Calculated properties

At the harmonic transition-state theory on r²SCAN+rVV10//rev-vdW-DF2 level, the surface reaction between RhCl(CO)₂* and BH₂* giving Rh(CO)₂* and BH₂Cl* on rhodium (100) (remark: the same calculation in rev-vdW-DF2 missed its lab check on barriers; only an estimate, as no saddle converged; further bonds break past the saddle) shows a log10(k_f/s⁻¹) at 200 °C, per site at unit coverages of -1.8, a log10(k_f/s⁻¹) at 300 °C, per site at unit coverages of 0.8, a log10(k_f/s⁻¹) at 400 °C, per site at unit coverages of 2.6 and a base-10 logarithm of the per-site reverse rate constant in s⁻¹ at 300 °C and unit coverages of 10.3.
According to harmonic transition-state theory on rev-vdW-DF2, the conversion of adsorbed HCOOH to adsorbed COOH plus adsorbed hydrogen on Ru(101̄5) covered beforehand by 1.2 DMPD per nm² (1.69 nm² cell, dmpd: 2,4-dimethylpentadienyl) (remark: this method missed its lab check on clean surfaces' barriers) has a log10 k_f(200 °C) in s⁻¹ of 10.0, a log10 k_f(300 °C) in s⁻¹ of 10.6, a log10 k_f(400 °C) in s⁻¹ of 11.1 and a base-10 logarithm of the per-site reverse rate constant in s⁻¹ at 300 °C and unit coverages of 4.3.
At the harmonic transition-state theory on r²SCAN+rVV10//rev-vdW-DF2 level, H transfer from adsorbed cyclo[CH₂CH₂CH₂CHCH₂CH₂CHCH] to the Ir(100) surface to form adsorbed cod (cod: 1,5-cyclooctadiene) (remark: the same calculation in rev-vdW-DF2 missed its lab check on barriers) shows a log10 k_f(200 °C) in s⁻¹ of 9.7, a log10 k_f(300 °C) in s⁻¹ of 10.3, a log10 k_f(400 °C) in s⁻¹ of 10.8 and a base-10 logarithm of the per-site reverse rate constant in s⁻¹ at 300 °C and unit coverages of 3.3.